Simulation summary

Ba2MnNiO6 in P4/mmm, +1% uniaxial strain along [110], other dimensions held | DFT-PBE | net spin moment: 0.41 μ_B/atom
MgCoC in P6222 | DFT-PBE | net spin moment: 0.00 μ_B/atom
CaCrO₆Y₂ in R-3 | PBEsol+U | net spin moment: 0.20 μ_B/atom
Na3AgFeO3 in Cc | DFT-r2SCAN | net spin moment: 0.50 μ_B/atom